Simulation summary

With PBEsol, we obtain for IrMoWO9 [P4mm] a length of lattice vector a of 3.772 Å, a c-axis length of 11.31 Å, a D_calc of 6.356 g/cm^3, a mean distance to the closest neighbouring atom of 1.882 Å, a min. O–1NN distance of 1.875 Å and a longest O bond length in the first coordination shell of 1.900 Å.
With PBE, we obtain for AlGaInAs3 [Cm] a D_calc of 4.741 g/cm^3, a mean distance to the closest neighbouring atom of 2.511 Å, a length of lattice vector a of 13.79 Å, a unit cell dimension b of 4.157 Å, a c-axis length of 5.893 Å and a β angle of the conventional unit cell of 115.3 degrees.
Calculations on ordered Si2.5Ge0.5C2 [Imm2] with PBEsol yield a density of states within about 0.2 eV of the Fermi energy of 0.096 states/eV per atom.
Calculations on ordered Al0.75Ga0.25As [P-43m] (-0.75% biaxial strain in the (111) plane) with PBEsol yield an elastic strain energy of 1.344 meV atom⁻¹ and an average of the two in-plane principal stresses (tension taken as positive) of -1.218 GPa.